Calculated properties

Within r²SCAN, the ruthenium 3d core state in orthorhombic Ru$_{2}$Si$_{3}$ (diruthenium trisilicide) (Pbcn, #60) (reference: ruthenium, in space group 194) is found to have an electron binding energy with the valence band edge E$_{v}$ taken as zero of 279.93 eV, a XPS chemical shift of -0.07 eV, an initial-state contribution to the core-level shift of -0.61 eV and a screening contribution to ΔE$_{B}$ of 0.55 eV. The titanium 2p3/2 core state in tetragonal Pb$_{4}$ZrTi$_{3}$O$_{12}$ (PZT 25/75) (I4mm, #107) was studied in HSE06, where its electron binding energy with the valence band edge E$_{v}$ taken as zero equals 455.83 eV. Within r²SCAN, the gallium 2p core state in hexagonal gallium monophosphide (reference: gallium, in space group 64) is found to have an electron binding energy with the valence band edge E$_{v}$ taken as zero of 1116.61 eV, a XPS chemical shift of 0.21 eV, an initial-state contribution to the core-level shift of -0.48 eV and a screening contribution to ΔE$_{B}$ of 0.70 eV. The barium 3d core state in double perovskite barium indium niobate (reference: barium, in space group 229) was studied in r²SCAN, where its electron binding energy with the valence band edge E$_{v}$ taken as zero equals 777.93 eV, its XPS chemical shift equals -2.57 eV, its initial-state contribution to the core-level shift equals -4.40 eV and its screening contribution to ΔE$_{B}$ equals 1.83 eV. Within r²SCAN, the gallium 2p core state in CuAu-ordered Ga$_{0.5}$Al$_{0.5}$As (reference: gallium, in space group 64) is found to have an electron binding energy with the valence band edge E$_{v}$ taken as zero of 1116.49 eV, a XPS chemical shift of 0.09 eV, an initial-state contribution to the core-level shift of -0.53 eV and a screening contribution to ΔE$_{B}$ of 0.62 eV. Within r²SCAN, the barium 3d core state in trigonal BaCr$_{2}$O$_{8}$Pd (P-3, #147) (reference: barium, in space group 229) is found to have an electron binding energy with the valence band edge E$_{v}$ taken as zero of 779.42 eV, a XPS chemical shift of -1.08 eV, an initial-state contribution to the core-level shift of -3.03 eV and a screening contribution to ΔE$_{B}$ of 1.95 eV. Within HSE06, the oxygen 1s core state in orthorhombic K$_{2}$TiO$_{3}$ (potassium metatitanate) (Cmcm, #63) is found to have an electron binding energy with the valence band edge E$_{v}$ taken as zero of 526.30 eV. Within HSE06, the molybdenum 3d5/2 core state in orthorhombic zirconium(IV) molybdate is found to have an electron binding energy with the valence band edge E$_{v}$ taken as zero of 228.20 eV. The hafnium 4f7/2 core state in half-Heusler BiHfRh was studied in HSE06, where its electron binding energy with the valence band edge E$_{v}$ taken as zero equals 15.13 eV. The strontium 3d5/2 core state in monoclinic SrMoO$_{3}$ (strontium molybdenum trioxide) (C2/m, #12) was studied in HSE06, where its electron binding energy with the valence band edge E$_{v}$ taken as zero equals 132.09 eV. Within r²SCAN, the oxygen 1s core state in cubic strontium titanium trioxide (reference: IrO2, in space group 136) is found to have an electron binding energy with the valence band edge E$_{v}$ taken as zero of 527.76 eV, a XPS chemical shift of -2.24 eV, an initial-state contribution to the core-level shift of -3.38 eV and a screening contribution to ΔE$_{B}$ of 1.14 eV. The silver 3d5/2 core state in monoclinic AgCdInS$_{3}$ (Cm, #8) was studied in HSE06, where its electron binding energy with the valence band edge E$_{v}$ taken as zero equals 364.92 eV. Within HSE06, the magnesium 2p3/2 core state in tetragonal CuMgP (P4/nmm, #129) is found to have an electron binding energy with the valence band edge E$_{v}$ taken as zero of 50.74 eV. Within HSE06, the O 1s core level of MgZn3O4 (Pmn21) is found to have an electron binding energy with the valence band edge E$_{v}$ taken as zero of 527.03 eV. Within HSE06, the tin 3d5/2 core state in monoclinic C$_{2}$O$_{12}$P$_{2}$Sn$_{4}$ (P2$_{1}$/c, #14) is found to have an electron binding energy with the valence band edge E$_{v}$ taken as zero of 482.71 eV. The cadmium 3d5/2 core state in stannite-type copper cadmium tin sulphide was studied in HSE06, where its electron binding energy with the valence band edge E$_{v}$ taken as zero equals 402.37 eV. The gallium 2p core state in monoclinic ordered In$_{0.25}$Ga$_{0.75}$N (Cm, #8) (reference: gallium, in space group 64) was studied in r²SCAN, where its electron binding energy with the valence band edge E$_{v}$ taken as zero equals 1115.80 eV, its XPS chemical shift equals -0.60 eV, its initial-state contribution to the core-level shift equals -2.02 eV and its screening contribution to ΔE$_{B}$ equals 1.42 eV. Within r²SCAN, the O 1s core level of Fe2TeO6 (P42/mnm) (reference: IrO2, in space group 136) is found to have an electron binding energy with the valence band edge E$_{v}$ taken as zero of 528.62 eV, a XPS chemical shift of -1.38 eV, an initial-state contribution to the core-level shift of -2.47 eV and a screening contribution to ΔE$_{B}$ of 1.10 eV. The Mo 3d core level of VMoO5 (P4/n) (reference: molybdenum, in space group 229) was studied in r²SCAN, where its electron binding energy with the valence band edge E$_{v}$ taken as zero equals 231.05 eV, its XPS chemical shift equals 3.15 eV, its initial-state contribution to the core-level shift equals 1.84 eV and its screening contribution to ΔE$_{B}$ equals 1.31 eV. The lead 4f7/2 core state in rock-salt lead monotelluride was studied in HSE06, where its electron binding energy with the valence band edge E$_{v}$ taken as zero equals 135.78 eV. The aluminum 2p3/2 core state in tetragonal AlBCu$_{2}$S$_{4}$ (I-4, #82) was studied in HSE06, where its electron binding energy with the valence band edge E$_{v}$ taken as zero equals 73.41 eV. The selenium 3d core state in orthorhombic Ag$_{2}$SeO$_{4}$ (silver(I) selenate) (Fddd, #70) (reference: 2H-NbSe2, in space group 194) was studied in r²SCAN, where its electron binding energy with the valence band edge E$_{v}$ taken as zero equals 58.16 eV, its XPS chemical shift equals 5.06 eV, its initial-state contribution to the core-level shift equals 3.77 eV and its screening contribution to ΔE$_{B}$ equals 1.29 eV. The nitrogen 1s core state in triclinic Ca$_{3}$Fe$_{3}$N$_{5}$ (P-1, #2) was studied in HSE06, where its electron binding energy with the valence band edge E$_{v}$ taken as zero equals 394.62 eV. Within HSE06, the P 2p3/2 core level of CuTi2(PO4)3 (R-3c) is found to have an electron binding energy with the valence band edge E$_{v}$ taken as zero of 132.10 eV. The O 1s core level of SnTa2O6 (C2/c) (reference: IrO2, in space group 136) was studied in r²SCAN, where its electron binding energy with the valence band edge E$_{v}$ taken as zero equals 529.31 eV, its XPS chemical shift equals -0.69 eV, its initial-state contribution to the core-level shift equals -1.99 eV and its screening contribution to ΔE$_{B}$ equals 1.29 eV. Within HSE06, the arsenic 3d5/2 core state in cubic ordered GaAs$_{0.875}$P$_{0.125}$ (F-43m, #216) is found to have an electron binding energy with the valence band edge E$_{v}$ taken as zero of 40.04 eV. Within HSE06, the Ca 2p3/2 core level of antiperovskite Ca3SnO (Pm-3m) is found to have an electron binding energy with the valence band edge E$_{v}$ taken as zero of 345.51 eV. The tin 3d core state in chalcopyrite zinc tin diphosphide (reference: white tin, in space group 141) was studied in r²SCAN, where its electron binding energy with the valence band edge E$_{v}$ taken as zero equals 485.58 eV, its XPS chemical shift equals 0.68 eV, its initial-state contribution to the core-level shift equals 0.01 eV and its screening contribution to ΔE$_{B}$ equals 0.67 eV. The oxygen 1s core state in rankinite (tricalcium disilicate) (reference: IrO2, in space group 136) was studied in r²SCAN, where its electron binding energy with the valence band edge E$_{v}$ taken as zero equals 528.64 eV, its XPS chemical shift equals -1.36 eV, its initial-state contribution to the core-level shift equals -3.99 eV and its screening contribution to ΔE$_{B}$ equals 2.64 eV. Within HSE06, the beryllium 1s core state in hexagonal BeNaSb (P6$_{3}$/mmc, #194) is found to have an electron binding energy with the valence band edge E$_{v}$ taken as zero of 112.06 eV. Within HSE06, the gallium 2p3/2 core state in monoclinic Cu$_{2}$Ga$_{2}$S$_{3}$Se (C2, #5) is found to have an electron binding energy with the valence band edge E$_{v}$ taken as zero of 1114.29 eV. Within r²SCAN, the zinc 2p core state in orthorhombic ordered Mg$_{0.5}$Zn$_{0.5}$O (Pna2$_{1}$, #33) (reference: zinc, in space group 194) is found to have an electron binding energy with the valence band edge E$_{v}$ taken as zero of 1019.50 eV, a XPS chemical shift of -2.30 eV, an initial-state contribution to the core-level shift of -4.55 eV and a screening contribution to ΔE$_{B}$ of 2.25 eV.